Computed values

We ran r²SCAN+rVV10 on the PbS2 (01-11) surface [P-3m1, No. 164] and found that its surface energy is 0.25 J m⁻².